DFT results

crystal  space group  case  method  remark  result
Au  Fm-3m  F migration by the interstitial mechanism, under 1 bar of F2, as if the solution stayed dilute and no compound formed  r2SCAN + harmonic transition-state theory  not checked against measurements; beyond the dilute limit, so only a formal value  log10 permeability in atoms/(m·s) at 100 °C 15.9
cubic RuTi  Pm-3m, No. 221  O diffusing interstitially, exposed to O2 at 1 bar, extrapolated from infinite dilution, ignoring compound formation  RPBE + harmonic transition-state theory on rescaled r2SCAN geometries and vibrations  not checked against measurements; beyond the dilute limit, so only a formal value  log10 permeability in atoms/(m·s) at 100 °C 9.8; log10 permeability in atoms/(m·s) at 400 °C 13.5; log10 permeability in atoms/(m·s) at 800 °C 15.4
tetragonal TiAl3 (titanium trialuminide)  I4/mmm, No. 139  P diffusing interstitially, P kicks out Al and occupies its site en route, parallel to [001], the direction of fastest transport, in 1 bar PH3 + 1 bar H2, dilute-solution approximation, ignoring compound precipitation  r2SCAN+rVV10 + harmonic transition-state theory on rescaled r2SCAN geometries and vibrations  not checked against measurements  log10 permeability in atoms/(m·s) at 100 °C -12.5; log10 permeability in atoms/(m·s) at 400 °C 3.7; log10 permeability in atoms/(m·s) at 800 °C 11.3
hexagonal Pd2Si (dipalladium silicide)  P-62m, No. 189  Cl diffusing interstitially, fastest direction, weakly anisotropic, Cl kicking out Pd, p_Cl2 = 1 bar, dilute-solution limit without compound formation  PBEsol + harmonic transition-state theory on rescaled r2SCAN geometries and vibrations  not checked against measurements; the whole cell distorts at a saddle, so it may depend much on the cell's size; the small cell strains the saddle, raising its energy; the barrier within one plane is at rougher settings; one hop wasn't confirmed by a DFT saddle, so a barrier may be higher; a lower path may have been missed  log10 permeability in atoms/(m·s) at 100 °C -46.6; log10 permeability in atoms/(m·s) at 400 °C -17.8; log10 permeability in atoms/(m·s) at 800 °C -4.3
cubic Ni3Si (trinickel silicide)  Pm-3m, No. 221  P diffusing interstitially, P displaces a lattice Ni atom and takes its site en route, PH3 and H2 partial pressures of 1 bar each, dilute-solution approximation, compound formation neglected  r2SCAN + harmonic transition-state theory  not checked against measurements; the small cell strains the interstitial, raising its energy; the small cell strains the saddle, raising its energy; one saddle of the network is mostly a move of host atoms, with an assumed prefactor; one hop wasn't confirmed by a DFT saddle, so a barrier may be higher  log10 permeability in atoms/(m·s) at 100 °C -23.6; log10 permeability in atoms/(m·s) at 400 °C -2.8; log10 permeability in atoms/(m·s) at 800 °C 6.9
hexagonal Hf (hafnium metal)  P63/mmc, No. 194  F diffusing interstitially, fastest diffusion direction, nearly isotropic, p(F2) = 1 bar, assuming a dilute solution and no compound formation  RPBE + harmonic transition-state theory on rescaled r2SCAN geometries and vibrations  not checked against measurements; beyond the dilute limit, so only a formal value  log10 permeability in atoms/(m·s) at 100 °C 42.0; log10 permeability in atoms/(m·s) at 400 °C 31.4; log10 permeability in atoms/(m·s) at 800 °C 26.5
orthorhombic RhSi (rhodium monosilicide)  Pnma, No. 62  Cl diffusing interstitially, in its stable configuration Cl displaces Si and occupies its site, along [010], where diffusion is fastest, HCl and H2 partial pressures of 1 bar each, dilute limit assumed, compound formation neglected  RPBE + harmonic transition-state theory on rescaled r2SCAN geometries and vibrations  not checked against measurements; the small cell strains the saddle, raising its energy; one hop wasn't confirmed by a DFT saddle, so a barrier may be higher  log10 permeability in atoms/(m·s) at 100 °C -78.4; log10 permeability in atoms/(m·s) at 400 °C -35.8; log10 permeability in atoms/(m·s) at 800 °C -15.9
tetragonal WSi2 (tungsten silicide)  I4/mmm, No. 139  S diffusing interstitially, along the fastest axis, parallel to the (001) plane, H2S and H2 partial pressures of 1 bar each, dilute-solution approximation, compound formation neglected  r2SCAN+rVV10 + harmonic transition-state theory on rescaled r2SCAN geometries and vibrations  not checked against measurements  log10 permeability in atoms/(m·s) at 100 °C -92.4; log10 permeability in atoms/(m·s) at 400 °C -42.5; log10 permeability in atoms/(m·s) at 800 °C -19.3
hexagonal NbB2 (niobium diboride)  P6/mmm, No. 191  O diffusing interstitially, (001) in-plane, fastest direction overall, O2 gas at 1 bar, extrapolated from infinite dilution assuming no compound forms  r2SCAN + harmonic transition-state theory  not checked against measurements; the real crystal is probably full of vacancies, unlike this ideal one  log10 permeability in atoms/(m·s) at 100 °C -18.6; log10 permeability in atoms/(m·s) at 400 °C -2.6; log10 permeability in atoms/(m·s) at 800 °C 4.9
cubic ZrN (zirconium(III) nitride)  Fm-3m, No. 225  Ar diffusing interstitially, ground state Ar on a N site with the N atom pushed out, 1 bar Ar, dilute limit, no compound formation  RPBE + harmonic transition-state theory on rescaled r2SCAN geometries and vibrations  not checked against measurements; the small cell strains the interstitial, raising its energy; the small cell strains the saddle, raising its energy; one saddle of the network is mostly a move of host atoms, with an assumed prefactor  log10 permeability in atoms/(m·s) at 100 °C -175.7; log10 permeability in atoms/(m·s) at 400 °C -90.6; log10 permeability in atoms/(m·s) at 800 °C -51.1
cubic CoSi (cobalt monosilicide)  P213, No. 198  Br diffusing interstitially, Br displaces a lattice Co atom and takes its site en route, Br2 pressure of 1 bar, dilute-solution approximation, compound formation neglected  PBEsol + harmonic transition-state theory on rescaled r2SCAN geometries and vibrations  not checked against measurements; the small cell strains the interstitial, raising its energy; the small cell strains the saddle, raising its energy; one saddle of the network is mostly a move of host atoms, with an assumed prefactor; an unconverged hop may be higher  log10 permeability in atoms/(m·s) at 100 °C -135.1; log10 permeability in atoms/(m·s) at 400 °C -67.4; log10 permeability in atoms/(m·s) at 800 °C -36.0
Ni  Fm-3m  P migration by the interstitial mechanism, ferromagnetic, under 1 bar of P2, as if the solution stayed dilute and no compound formed  RPBE + harmonic transition-state theory  not checked against measurements  log10 permeability in atoms/(m·s) at 100 °C -1.6; log10 permeability in atoms/(m·s) at 400 °C 7.3; log10 permeability in atoms/(m·s) at 800 °C 11.5